Compound, Space group, System, Functional, Remark, Result
cubic AlIr(110) surface, Pm-3m, -, rev-vdW-DF2, not checked against measurements, γ_surf 1.97 J/m2
an isolated pair of neutral Se and Hg atoms, -, "lowest electronic state found, the interaction energy over the bare nuclei's repulsion", scalar-relativistic r2SCAN, not checked against measurements, screening function at an interatomic distance of 0.8 Å 0.0122; screening function at an interatomic distance of 0.9 Å 0.00841; screening function at an interatomic distance of 1 Å 0.00577; screening function at an interatomic distance of 1.1 Å 0.00396; screening function at an interatomic distance of 1.2 Å 0.00273; screening function at an interatomic distance of 1.3 Å 0.00188
bare NiAl(110) surface, -, "Sn atom (bonded to 4 N, and to Ni of the surface) of intact adsorbed Sn(NMe2)4, coverage 1.08 × 10¹⁴ cm⁻²", r2SCAN ΔSCF on r2SCAN+rVV10 geometries, "its lab check passed, but had no case like this; partly dissociated, with a bond stretched by over 18%; its calibration, in a metal, may not carry over", Fermi-referenced Sn 3d5/2 XPS binding energy calibrated to a single measured peak 485.86 eV
single gas-phase pair of neutral Ca and Te atoms, -, "vs. E_cm, classical scattering on the repulsive part of V(r), lowest state found", scalar-relativistic r2SCAN, not checked against measurements, momentum transfer cross-section σ_mt at a collision energy of 100 eV 4.93 Å²; momentum transfer cross-section σ_mt at a collision energy of 300 eV 2.91 Å²; momentum transfer cross-section σ_mt at a collision energy of 1000 eV 1.45 Å²; momentum transfer cross-section σ_mt at a collision energy of 3000 eV 0.722 Å²
"Er-doped m-HfO2 (P21/c), 6.25 cat% Er, with 1.56% compensating O vacancies", -, "zero pressure, one Hf30Er2O63 SQS", HSE06, not checked against measurements, one third of the trace of the optical dielectric tensor 4.20
4H-silicon carbide, -, "Co replacing Si (CoSi), 4H, hexagonal silicon site, +1 charge state, defect density 1e20 cm⁻³, electron-phonon scattering neglected, isotropic average", PBEsol (partly with r2SCAN force constants) + T-matrix and Boltzmann transport, "the same calculation in r2SCAN missed its lab check on dopants that give free carriers; the defect's scattering is probably a little low; from a small supercell, whose images affect the defect strongly", lattice thermal conductivity κ_L at 300 K including only the force-constant perturbation of the defect 327 W/m·K
"Si(100)-(2×1), with one Br on each dimer atom", -, "one impact of a neutral 50 eV Ar atom, incident along the normal, aimed at a point 0.1 Å from the highest atom, which is Br, on a line that passes 0.10 Å from Br 2.1 Å above the top and 0.70 Å from Si at the top, slab at 0 K", r2SCAN molecular dynamics, "not checked against measurements; one trajectory, not a mean", kinetic energy of the reflected argon atom 8.21 eV; scattered Ar energy normalized to its incident energy 16.4 %; θ_out of reflected Ar w.r.t. the surface normal 16 deg; scattering angle of reflected Ar relative to the incident direction 164 deg
amorphous InGaZnO4 surface bearing 6.9 OH groups per nm², -, "reaction O-H* + O-W(NtBu)2(NMe2)* → (O)2W(NtBu)2* + HNMe2 (later ligand exchange; following O-H* + W(NtBu)2(NMe2)2 → O-W(NtBu)2(NMe2)* + HNMe2; the grafted W is bonded to one O and one OH of the surface), 1.16 nm² surface cell", HSE06-D3(BJ)//r2SCAN+rVV10, r2SCAN+rVV10 missed its lab check on barriers; one patch of a glass that a learned potential made, energy barrier 1.12 eV; reverse barrier from the adsorbed products 0.41 eV